With HSE06, we obtain for a H_O center in LiNbO3-type TaLiO₃ a shortest H–Ta bond length, q = +1 of 2.04 Å, a distance of the H atom from the lattice site, charge +1 of 0.09 Å, a shortest H–Ta bond length, q = 0 of 1.97 Å and a distance of the H atom from the lattice site, charge 0 of 0.05 Å.
With HSE06, we obtain for a H_O center in B-Ta₂O₅ (C2/c, monoclinic) (site 8f (2 × Ta, mean bond length 1.92 Å)) a shortest H–Ta bond length, q = +1 of 1.94 Å, a distance of the H atom from the lattice site, charge +1 of 0.12 Å, a shortest H–Ta bond length, q = 0 of 1.92 Å and a distance of the H atom from the lattice site, charge 0 of 0.09 Å.